Computed values

the TiSb₂/ZnO(101̄0) interface was studied in r2SCAN meta-GGA, where its interfacial energy per unit area (γ_int) equals -1.80 J m⁻². Within r2SCAN+rVV10, InGaO₃(0001) on top of Si(111) is found to have a shortest nearest-neighbor distance across the interface of 1.70 Å.